At the DSH level, rhombohedral Al4 S1 Sb4 Zn1 (R3m) (lattice fixed to that of ZnAl4As4S) shows a calculated lowest direct bandgap of 0.950 eV.
At the HSE level, monoclinic Cr1 I1 O6 Tl1 (C2) (FM configuration) shows a magnetic moment of 0.22 μ_B/atom.